| compound | space group | functional | result |
|---|---|---|---|
| Hf2Mn | C2/m | DFT (r2SCAN) | total magnetic moment per atom 0.00 μB per atom |
| Mg17InAl11 | Cm | DFT (r2SCAN) | V/N 20.0 Å3/atom |
| Er2Cr2C3 | C2/m | DFT (r2SCAN) | Vzz(Cr) 1.48 ×10²¹ V/m²; electric field gradient asymmetry η at the chromium nucleus 0.39; absolute value of the nuclear quadrupole coupling constant of chromium 5.37 MHz; position of the highest-frequency peak in the chromium NQR spectrum 2.75 MHz |
| C22H20N2O18U2 | P-1 | r2SCAN+rVV10 | VB1–VB2 splitting 0.06 eV |